Computed values

1. stibnite Sb2S3 (Pnma), Ge on S's site, on the 4c site with 3 Sb neighbours at a mean 2.75 Å: r²SCAN+rVV10 germanium Bader net charge at a total defect charge of +4 0.82 e, germanium Bader net charge at a total defect charge of +2 0.56 e, germanium Bader net charge at a total defect charge of 0 0.15 e, germanium Bader net charge at a total defect charge of -2 -0.31 e